crystal & symmetry & theory & ratio of bulk to shear moduli (K/G) & longitudinal wave speed c$_{L}$ [km s⁻¹] & transverse wave speed c$_{T}$ [km s⁻¹] & average speed of sound [km s⁻¹] & Debye temperature [K] & κ$_{min}$ [W/mK] \\
\hline
trigonal YScCF$_{2}$ & P3m1, no. 156 & DFT (r2SCAN) & 1.76 & 6.94 & 3.95 & 4.39 & 551 & 1.5 \\